Simulation summary

| Formula | Space group | Method | Remark | Formation energy [eV/atom] |
|---|---|---|---|---|
| Sr2TiNbO6 | Fm-3m | PBE | doubtful: it includes the strain energy of another functional's geometry | -3.2 |
| AuAg2Sn3 | Cmmm | PBE+D3(BJ) | - | 0.1 |
| AlTlTiAs2 | No. 115 | PBEsol | - | -0.2 |
| AlInAsSb | No. 160 | PBE | doubtful: it includes the strain energy of another functional's geometry | -0.2 |
| VTaO5 | No. 63 | PBEsol | - | -2.5 |
| Ga3RhLa | No. 107 | PET-OMat-S (machine-learned potential) | - | -0.7 |
| HgZnSe2 | P3m1 | PET-MAD-S 1.6 (machine-learned potential) | - | -0.5 |
| MoW2TaS8 | No. 187 | PBEsol | doubtful: it includes the strain energy of another functional's geometry | -1.0 |